1. Ru2Rh(001) slab [C2/c], 4.2 Å film: LDA surface energy 2.90 J/m^2
2. Sn3GeSi2N8 [Imm2], neutral N vacancy (next to 1 Ge, 1 Si and 2 Sn), 28-atom cell, from the pure elements: PET-OMat-S (machine-learned potential) energy of formation 1.23 eV
3. Zr2SiGeO8 [I-4], neutral O self-interstitial (O_i), 24-atom cell, from the pure elements: PBEsol energy of formation 2.10 eV
4. SnGe5N8 [Pm], neutral Ge vacancy (site 4 of 5), 28-atom cell: r²SCAN average outward relaxation of the first-neighbor shell around the defect 0.084 angstrom, largest host-atom relaxation distance 0.391 angstrom